First-principles data

HSE run on monoclinic HfO2 (P21/c), Ru on Hf's site, charge +1, spin 3/2, about C1 symmetry, nucleus: Ru with 6 O at 1.87 to 2.06 Å, part of the defect and with the most spin (remark: transition-metal guests' couplings missed their lab check; the orbital term is left out, and may be large) finished: principal value of A(¹⁰¹Ru) closest to zero = 64.3 MHz, intermediate-magnitude principal value of the ¹⁰¹Ru hyperfine tensor = 69.8 MHz, A(¹⁰¹Ru) principal component of largest magnitude = 72.2 MHz, core-polarization part of the isotropic ¹⁰¹Ru hyperfine coupling = 21.0 MHz
HSE run on cubic indium oxide, ruthenium at the indium position (RuIn), charge +2, spin 3/2, on the In site with 6 O at a mean 2.18 Å, about S6 symmetry, nucleus: Ru with 6 O at 1.96 to 1.97 Å, part of the defect and with the most spin (remark: transition-metal guests' couplings missed their lab check; the orbital term is left out, and may be large) finished: principal value of A(¹⁰¹Ru) closest to zero = 62.7 MHz, intermediate-magnitude principal value of the ¹⁰¹Ru hyperfine tensor = 66.9 MHz, A(¹⁰¹Ru) principal component of largest magnitude = 66.9 MHz, core-polarization part of the isotropic ¹⁰¹Ru hyperfine coupling = 21.2 MHz
HSE run on zinc oxide, ruthenium at the zinc position (RuZn), charge +1, spin 5/2, about C3v symmetry, nucleus: Ru with 4 O at 2.04 to 2.05 Å, part of the defect and with the most spin (remark: transition-metal guests' couplings missed their lab check; the orbital term is left out, and may be large) finished: principal value of A(¹⁰¹Ru) closest to zero = 84.4 MHz, intermediate-magnitude principal value of the ¹⁰¹Ru hyperfine tensor = 84.4 MHz, A(¹⁰¹Ru) principal component of largest magnitude = 84.4 MHz, core-polarization part of the isotropic ¹⁰¹Ru hyperfine coupling = 20.0 MHz